Simulation summary

Crystal & Case & Theory & Remark & Transition level ε(+1/-1) measured down from the CBM [eV] \\
\hline
Cl_O in low-density a-InGaZnO$_{4}$ (5.53 g/cm³) & where the host O had bonds of 1.85 Å to Ga, 1.93 Å to Zn and 2.14 Å to In & DD-PBE0 & a learned potential made the glass; not checked against measurements; one site in one model; one of its charges may have a lower form; the ion has left its site, so it's more like an interstitial near a neutral vacancy; includes a lasting rearrangement of the glass & 0.05 \\
amorphous gallium zinc oxide (2:1 Ga:Zn) with one O replaced by F & on a host O site, original nearest neighbours Ga (1.82 Å), Ga (1.95 Å) and Zn (1.98 Å) & hybrid DFT (HSE06) & a learned potential made the glass; not checked against measurements; one site in one model; includes a lasting rearrangement of the glass & -0.15 \\